First-principles data

According to r²SCAN, trigonal Pa2CN2 in P-3m1, no. 164 has a bulk modulus of 211 GPa. According to r²SCAN, Dy2Sc3S6 in P-31c has a bulk modulus of 84 GPa. At the r²SCAN level, Ti3Al2C4 in R-3m shows a bulk modulus of 207 GPa. At the r²SCAN level, rhombohedral mercury zirconium oxide HgZrO3 in R-3c, no. 167 shows a bulk modulus of 181 GPa. At the r2SCAN+rVV10 level, rhombohedral Cs3SbS4 (cesium tetrathioantimonate) in R3m, no. 160 shows a bulk modulus of 17 GPa. According to r2SCAN+rVV10, CsAgO in Cmcm has a bulk modulus of 23 GPa. According to r²SCAN, hexagonal potassium rhodium oxide KRhO2 in P6_3/mmc, no. 194 has a bulk modulus of 132 GPa. At the r²SCAN level, Ce3Nd2O9 in I-4m2 shows a bulk modulus of 148 GPa. According to r²SCAN, monoclinic OsSi2 (osmium disilicide) in C2/m, no. 12 has a bulk modulus of 219 GPa. According to PBEsol, hexagonal DyIr2Ga3 intermetallic in P6/mmm, no. 191 has a bulk modulus of 160 GPa. At the r²SCAN level, orthorhombic zinc gold oxide ZnAu2O4 in Fddd, no. 70 shows a bulk modulus of 100 GPa. At the r²SCAN level, triclinic samarium gallium hafnium oxide Sm3Ga5HfO14 in P1, no. 1 shows a bulk modulus of 103 GPa.